First-principles data

- In₂Ga₄PAs₅ (space group Cm), neutral As vacancy defect (site 3 of 5), 36-atom host supercell, chemical potentials taken from the elemental phases: r2SCAN+D3(BJ)-ATM ΔE_f 3.92 eV
- La2Ir3ZnGe4 (space group C222), neutral La vacancy, 30-atom cell, from the pure elements: DFT (r2SCAN) ΔE_f 4.33 eV
- V2MoCr (space group P4/mmm), neutral V vacancy, 32-atom cell, from the pure elements: hybrid DFT (HSE06) (remark: doubtful: it includes the strain energy of another functional's geometry) ΔE_f 3.89 eV
- Sn₃Ge₇Si₂ (space group P3m1), neutral Ge vacancy defect (site 2 of 7), 36-atom host supercell, chemical potentials taken from the elemental phases: vdW-DF-cx (remark: doubtful: it includes the strain energy of another functional's geometry) ΔE_f 1.60 eV
- Pt4S3Te5 (space group P3m1), neutral S vacancy (site 1 of 3), 36-atom cell, from the pure elements: rVV10 ΔE_f 1.55 eV
- Y₅Au₂Sb (space group I4/mcm), neutral Y interstitial, 32-atom host supercell, chemical potentials taken from the elemental phases: r2SCAN+D3(BJ) ΔE_f 3.35 eV
- ordered Hf₀.₄Zr₀.₂Ti₀.₄S₂ (space group P3̄m1), neutral F interstitial, 45-atom host supercell, chemical potentials taken from the elemental phases: SevenNet-l3i5+D3(BJ) (machine-learned potential) ΔE_f -1.41 eV
- Mg2YSi2 (space group P4/mmm), neutral Y vacancy, 30-atom cell, from the pure elements: DFT-PBEsol ΔE_f 3.57 eV
- YSc₅InN₇ (space group Cm), neutral Y antisite on the Sc site (site 3 of 5), 28-atom host supercell, chemical potentials taken from the elemental phases: DFT (LDA) (remark: doubtful: it includes the strain energy of another functional's geometry) ΔE_f 0.37 eV
- Li₂BaNb₂O₇ (space group I4/mmm), neutral Li antisite on the Nb site, 24-atom host supercell, chemical potentials taken from the elemental phases: WC (remark: doubtful: it includes the strain energy of another functional's geometry) ΔE_f 11.44 eV
- CsBiO₂ (space group C2/c), neutral Bi vacancy defect, 32-atom host supercell, chemical potentials taken from the elemental phases: MACE-MPA-0 (machine-learned potential) ΔE_f 3.98 eV
- Ti₂TaSn (space group P4₂/mmc), neutral Ta antisite on the Sn site, 32-atom host supercell, chemical potentials taken from the elemental phases: hybrid DFT (HSE06) (remark: doubtful: it includes the strain energy of another functional's geometry) ΔE_f -0.04 eV
- MgSe₂ (space group Pnnm), neutral Se antisite on the Mg site, 24-atom host supercell, Se-rich regime: hybrid DFT (HSE06) (remark: doubtful: it includes the strain energy of another functional's geometry) ΔE_f 1.98 eV
- MgPd₂Ag (space group P4/mmm), neutral Ag antisite on the Mg site, 32-atom host supercell, chemical potentials taken from the elemental phases: DFT-PBEsol ΔE_f 1.67 eV
- Ta4CN (space group C2/m), neutral Ta vacancy (next to 1 C and 2 N), 36-atom cell, from the pure elements: r2SCAN+D3(BJ)-ATM (remark: doubtful: it includes the strain energy of another functional's geometry) ΔE_f 3.39 eV
- Pt₆AuSn (space group P4/mmm), neutral Pt vacancy defect (next to 2 Au, 8 Pt and 2 Sn), 32-atom host supercell, chemical potentials taken from the elemental phases: hybrid DFT (HSE06) (remark: doubtful: it includes the strain energy of another functional's geometry) ΔE_f 0.83 eV
- In2Ga3P4As (space group Cm), neutral In-on-Ga antisite (site 1 of 3), 30-atom cell, from the pure elements: vdW-DF3-opt1 (remark: doubtful: it includes the strain energy of another functional's geometry) ΔE_f 0.29 eV
- Mg₂PdO₄ (space group Imma), neutral Mg vacancy defect (4-fold site), 56-atom host supercell, chemical potentials taken from the elemental phases: DFT-PBEsol ΔE_f 7.72 eV
- Pt₄Ni₃Cu₉ (space group Amm2), neutral Pt vacancy defect (next to 10 Cu and 2 Ni), 32-atom host supercell, chemical potentials taken from the elemental phases: DFT-PBEsol ΔE_f 1.92 eV
- Pb₆S₄SeTe (space group Cm), neutral Pb vacancy defect (next to 3 S and 2 Te), 36-atom host supercell, chemical potentials taken from the elemental phases: hybrid DFT (HSE06) (remark: doubtful: it includes the strain energy of another functional's geometry) ΔE_f 2.02 eV
- CoCrP₂ (space group Pmc2₁), neutral Co antisite on the P site (next to 2 Co, 4 Cr and 2 P), 32-atom host supercell, chemical potentials taken from the elemental phases: DFT-PBEsol ΔE_f 3.11 eV
- ordered Ge₀.₈Si₀.₂ (space group Cm), neutral Ge vacancy defect (site 5 of 8), 50-atom host supercell, Ge-rich regime: MACE-MPA-0 (machine-learned potential) ΔE_f 2.06 eV
- Sr₂CuP₂O₈ (space group C2/m), neutral O interstitial, 26-atom host supercell, chemical potentials taken from the elemental phases: DFT-PBEsol (remark: not the ground state) ΔE_f 1.65 eV
- Hf₄ZnInN₂ (space group P6̄m2), neutral N vacancy defect, 32-atom host supercell, chemical potentials taken from the elemental phases: PET-OMat-S (machine-learned potential) ΔE_f 3.99 eV